{"compound": "AlMnLiH6", "space_group": "No. 14", "method": "r²SCAN shifted to the HSE06 gap", "long-wavelength refractive index": 2.12, "high-frequency dielectric constant": 4.51, "refractive index at 589 nm": 2.27, "long-wavelength birefringence": 0.279, "refractive-index anisotropy at 589 nm": 0.420, "photon energy hν at the 1 per micron onset of direct absorption [eV]": 2.72}
{"compound": "TbSmO2Te", "space_group": "No. 107", "method": "r²SCAN shifted to the HSE06 gap", "long-wavelength refractive index": 2.51, "high-frequency dielectric constant": 6.28, "refractive index at 589 nm": 2.68, "long-wavelength birefringence": 0.229, "refractive-index anisotropy at 589 nm": 0.328, "photon energy hν at the 1 per micron onset of direct absorption [eV]": 2.97}
{"compound": "Rb2Mg5P4", "space_group": "Cmcm", "method": "r²SCAN shifted to the HSE06 gap", "long-wavelength refractive index": 2.57, "high-frequency dielectric constant": 6.59, "refractive index at 589 nm": 2.83, "long-wavelength birefringence": 0.030, "refractive-index anisotropy at 589 nm": 0.039, "photon energy hν at the 1 per micron onset of direct absorption [eV]": 2.78}
{"compound": "Be2PbBaF8", "space_group": "No. 12", "method": "r²SCAN shifted to the HSE06 gap", "long-wavelength refractive index": 1.52, "high-frequency dielectric constant": 2.31, "refractive index at 589 nm": 1.53, "long-wavelength birefringence": 0.027, "refractive-index anisotropy at 589 nm": 0.027, "Abbe number Vd": 61}